First-principles data

Within r2SCAN with semicore states, an O atom (bonded to 1 In, 1 Ga and 2 Zn at 1.93 to 2.27 Å) in a-In–Ga–Zn–O with cation ratio In:Ga:Zn = 5:1:3 (defect-free, melt-quenched sample 5) (remark: such values missed their lab check; a learned potential made the glass) is found to have a nuclear quadrupole coupling constant C_Q of ¹⁷O of 2.19 MHz.
Within r2SCAN with HSE06 band edges, a carbon atom occupying a zinc lattice site (C_Zn) in MgSe4Zn3 (P-43m, #215) (atomically ordered alloy, growth limit most favourable to defect formation, carbon and zinc chemical potentials of 0 and -1.67 eV, respectively, measured from the elements) (remark: not checked against measurements) is found to have a defect formation energy with E_F halfway between the VBM and CBM of 5.07 eV.
Within transition-state theory on r2SCAN+rVV10, the reaction O-H* + SiI4 → O-SiI3* + HI (first ligand exchange) on low-cristobalite SiO2(101) carrying 4.9 single (Q³) SiOH groups per 100 Å² (simulation box cross-sectional area: 1.63 nm2) (remark: this method missed its lab check on barriers) is found to have a log10(r/s⁻¹) per free site from the gas at 1 Torr and 100 °C of -7.9, a log10(r/s⁻¹) per free site from the gas at 1 Torr and 200 °C of -6.4, a log10(r/s⁻¹) per free site from the gas at 1 Torr and 300 °C of -5.4, a log10(r/s⁻¹) per free site from the gas at 1 Torr and 400 °C of -4.7, a lg(k/s⁻¹) for passage over the barrier from the adsorbed state at 100 °C of -2.7 and a lg(k/s⁻¹) for passage over the barrier from the adsorbed state at 200 °C of 0.4.
Within r2SCAN, a bismuth atom occupying a silicon lattice site (Bi_Si) in MoSi2 (I4/mmm, #139) is found to have a Bi Bader charge of 0.03 e, a local magnetic moment on Bi of 0 μ_B, an Ω_rel of 13.6 Å³, a nearest Bi–Mo separation of 2.67 angstrom and a nearest Bi–Si separation of 2.74 angstrom.
the reaction Pt(acac)2(g) + 4 chd(g) → Pt(s) + 2 Hacac(g) + 4 C6H6(g) + 3 H2(g) (Hacac: acetylacetone (enol), acac: acetylacetonate, chd: 1,3-cyclohexadiene) was studied in ωB97M(2) with measured sublimation enthalpies (remark: the same calculation in ωB97M-V missed its lab check), where its ΔH_298K for the reaction equals -2.58 eV.
Within RPBE ΔSCF on r2SCAN+rVV10 geometries, a surface Cu atom (bonded to H and 8 Cu, and to Cl of the adsorbate; 0.1 Å above the adsorbate-free surface's top heavy atom) beside reacted HCl (split into Cl (on Cu) and H (on Cu)) on bare (100)-oriented copper surface (θ = 0.99 nm⁻²) (remark: other products may be lower) is found to have an E_B(Cu 2p3/2) (E_F = 0, calibrated to one experimental line) of 932.68 eV and a Cu 2p3/2 BE shift from the substrate signal of -0.13 eV.
Within HSE06, a magnesium atom occupying a silicon lattice site complexed with a nitrogen atom occupying a carbon lattice site (Mg_Si–N_C) in 4H-CSi (P63mc, #186) (4H polytype, charge 0, spin 1/2, on the hexagonal site of C and the quasi-cubic site of Si, about C1 symmetry, nucleus: Mg with 3 C at 2.06 to 2.18 Å and 1 N at 2.07 Å, part of the defect, 2.18 Å from the atom with the most spin) is found to have a ²⁵Mg quadrupolar coupling constant C_Q of 13.4 MHz, an EFG asymmetry parameter η of 0.83, a Voronoi spin population of the atom of 0.053 electrons, a s-orbital spin population in the atom's PAW sphere of -0.002 electrons, a net p-electron spin within the atom's projector augmented-wave sphere of 0.016 electrons and a d contribution to the site's PAW-sphere spin magnetisation of 0.006 electrons.
Within PBEsol on HSE06 geometries, tin on a lattice site complexed with the nickel interstitial (Sn_Si–Ni_i) in Si (charge +1, spin 1/2, about Cs symmetry, nucleus: Si with 4 Si at 2.36 Å, 5.9 Å from the atom with the most spin, mean of 2 alike) (remark: sensitive to the k-mesh) is found to have a Voronoi spin population of the atom of 0.015 electrons.